Computed values

crystal  case  method  remark  d(Mo–O) [angstrom]  minimum Mo–Mo bond length [angstrom]  maximum Mo–Mo bond length [angstrom]  Mo(surface)-As(adsorbate) bond distance [angstrom]
O-covered Mo(110) (0.50 ML, threefold sites, 2×1)  surface Mo atom (bonded to O and 10 Mo, and to As of the adsorbate; 1.1 Å below the adsorbate-free surface's top heavy atom) beside intact adsorbed AsH3, adsorbed at an areal density of 0.89/nm²  r2SCAN+rVV10  at best metastable, as a reacted form is lower  2.14  2.60  3.24  2.64